Computed values

compound  system  functional  remark  barrier to permeation (highest point of the easiest path through the glass, relative to the free gas) [eV]  barrier to diffusion (highest point of the easiest path through the glass, relative to the lowest site) [eV]
a-SiO2  one HCl molecule, at the migration bottleneck of one glass model, inside a ring with 8 Si and 8 O members, centred 2.03 Å from the nearest atom before gas insertion, tightest contact 1.91 Å from guest H to host O  PBE0-D3(BJ) on r2SCAN+rVV10 geometries  not checked against measurements; a learned potential made the glass  1.22  1.67
a-Si4O5N2  one Ar atom, at one supercell's bottleneck, ringed by 6 Si, 3 N and 3 O atoms and centred 2.01 Å from the nearest atom of the empty host, with a closest Ar–O contact of 2.62 Å  rev-vdW-DF2 on r2SCAN+rVV10 geometries  not checked against measurements; a learned potential made the glass  1.81  2.05
hydrogenated amorphous silicon nitride (a-SiN:H, 20 at.% H, Si44N62H26 supercell)  one NO molecule, at the migration bottleneck of one glass model, centred 0.99 Å from the nearest atom before gas insertion, tightest contact 1.99 Å from guest N to host Si  PBE0-D3(BJ) on r2SCAN+rVV10 geometries  not checked against measurements; the glass is a bond-switching model; the search can miss sites where the gas takes an electron or reacts; for the intact gas, which may also react with the glass; the gas reacts beyond the saddle; the gas is partly an ion, which semilocal DFT favours; some of the gas's spin passes to the glass  4.12  4.05
hydrogenated amorphous silicon carbonitride (SiCN:H) with 39% H (modelled as Si36N22C28H54)  one triplet O2 molecule, at one cell's bottleneck, in a ring of 13 Si, 10 C and 3 N atoms, centred 1.84 Å from the nearest atom of the undisturbed glass, closest contact O to H 2.18 Å  rev-vdW-DF2 on r2SCAN+rVV10 geometries  not checked against measurements; the glass is a bond-switching model; the search can miss sites where the gas takes an electron or reacts  0.35  0.61